θ-Al₂O₃ [C2/m, monoclinic], vacancy-F pair (V(O)–F(O)), charge 0, spin 1/2, on the O site with 3 Al at a mean 1.83 Å and the O site with 3 Al at a mean 1.79 Å, about C1 symmetry, nucleus: Al with 2 O at 1.82 to 1.85 Å and 1 Al at 2.46 Å, with the most spin | r²SCAN on HSE06 geometries (remark: the isotropic part lacks core polarization) | isotropic component of the aluminum-27 hyperfine interaction 37.8 MHz | ²⁷Al anisotropic hyperfine constant b (A∥ = a + 2b) 33.4 MHz
2H-AlN, Zn-Zn pair (Zn(Al)–Zn(Al)), charge +1, spin 3/2, about Cs symmetry, nucleus: Al with 4 N at 1.86 to 1.89 Å, 1.89 Å from the atom with the most spin | DD-PBE0 on HSE06 geometries (remark: the isotropic part lacks core polarization) | isotropic component of the aluminum-27 hyperfine interaction -15.8 MHz | ²⁷Al anisotropic hyperfine constant b (A∥ = a + 2b) 0.51 MHz